DFT results

rhombohedral Na4Bi3MnS8 (space group R-3m) by DFT-r2SCAN => heat of formation -0.9 eV/atom
orthorhombic Cu2RhTe4 (space group Imma) by DFT-r2SCAN => heat of formation -0.2 eV/atom
rhombohedral Ce2Co15Ga2 (space group R-3m) by DFT-r2SCAN => heat of formation -0.1 eV/atom
monoclinic Sr2Ag2IrO6 (space group C2/m) by DFT-r2SCAN => heat of formation -1.4 eV/atom
tetragonal KTlCl4 (space group I4_1/a) by r²SCAN+rVV10 => heat of formation -1.4 eV/atom
trigonal CsCdIrBr6 (space group P312) by r²SCAN+rVV10 => heat of formation -0.9 eV/atom
orthorhombic Bi3RhO7 (space group C222_1) by DFT-r2SCAN => heat of formation -1.1 eV/atom
orthorhombic Tm2Cu2O5 (space group Pna2_1) by DFT-r2SCAN => heat of formation -2.5 eV/atom